Calculated properties

formula & symmetry & system & theory & CBM effective mass [m_0] \\
\hline
SrZrSO$_{6}$ & P312 & - & DFT-LDA & 0.60 \\
C$_{6}$H$_{8}$Cl$_{2}$N$_{2}$Pd & P2/c & biaxial ε$_{∥}$ = -1%, (010) plane & r2SCAN+rVV10 & 1.66 \\
SrSiCl$_{6}$ & Fm-3m & using the BaSiCl$_{6}$ cell parameters & GGA-PBEsol & 0.47 \\
TlTaO4 & P2/c & - & HSEsol & 0.67 \\